1. Mn3SnC (Pm-3m, #221): r2SCAN meta-GGA CIELAB chroma 2, L* value 75.1, a* (+ red, − green) 1, colour coordinate b* 1, smallest principal value of ħω_p 2.43 eV, principal plasma energy ratio ħω_p,mid/ħω_p,max 1
2. PuVSi3 (P6_3/mmc, #194): r2SCAN meta-GGA CIELAB chroma 2, L* value 75, a* (+ red, − green) -2, colour coordinate b* 1, smallest principal value of ħω_p 0.84 eV, principal plasma energy ratio ħω_p,mid/ħω_p,max 0.99
3. L21 Co2ZrAl: r2SCAN meta-GGA CIELAB chroma 4, L* value 73, a* (+ red, − green) 0.00, colour coordinate b* -4, smallest principal value of ħω_p 1.11 eV, principal plasma energy ratio ħω_p,mid/ħω_p,max 1
4. dichromium carbide (P-31m, #162): r2SCAN meta-GGA CIELAB chroma 1, L* value 80, a* (+ red, − green) 0.00, colour coordinate b* 1, flat-surface solar absorptance 42 %, visible light transmittance of a film 10 nm thick 16 %
5. TiMo3N4 (Pm-3m): r2SCAN meta-GGA CIELAB chroma 5, L* value 89, a* (+ red, − green) 0.00, colour coordinate b* 5, smallest principal value of ħω_p 5.36 eV, principal plasma energy ratio ħω_p,mid/ħω_p,max 1
6. MnZn8 (I4/mmm, #139): r2SCAN meta-GGA CIELAB chroma 2, L* value 91, a* (+ red, − green) 0.00, colour coordinate b* 2, smallest principal value of ħω_p 3.61 eV, principal plasma energy ratio ħω_p,mid/ħω_p,max 0.95
7. Ti5Te4 (I4/m, #87): r2SCAN meta-GGA CIELAB chroma 15, L* value 71, a* (+ red, − green) 1, colour coordinate b* 15, smallest principal value of ħω_p 0.81 eV, principal plasma energy ratio ħω_p,mid/ħω_p,max 0.66